Computed values

Within r2SCAN+U+rVV10, triclinic Ti5Sn5O14 [P1] is found to have a density of 5.37 g/cm³ and an energy above competing phases of 208 meV/atom. Within r²SCAN, an orthorhombic AuSi(101) slab [Pnma] is found to have a surface energy of 0.74 J/m². monoclinic Cu2ZnSiTe2Se2 [C2] was studied in r2SCAN+rVV10, where its net magnetic moment equals 0.00 μB per atom. hexagonal LiMg15 [P-6m2] was studied in r²SCAN, where its elongation of the equilibrium shape equals 1, its flatness of the equilibrium shape equals 1.02, its share of the equilibrium shape on its main form of face equals 44 %, its mean surface energy of the equilibrium shape equals 0.69 J/m², its formation energy of a 5 nm particle equals 0.116 eV per atom and its sphericity of the equilibrium shape equals 0.93. Within PBEsol, orthorhombic Zr2TiN [Immm] is found to have a formation energy of -1.03 eV per atom. Within r2SCAN+rVV10, Ca3(BO3)As [P63/mmc] is found to have a net magnetic moment of 0.00 μB per atom. a tetragonal SrPd2As2(103) slab [I4/mmm] was studied in r2SCAN+rVV10, where its work function equals 3.82 eV. an orthorhombic NbGaGe(131) slab [Cmcm] was studied in the study of adsorption in HSE06 (starting from r2SCAN's structures), where its adsorption energy of N by HSE06 equals -0.77 eV.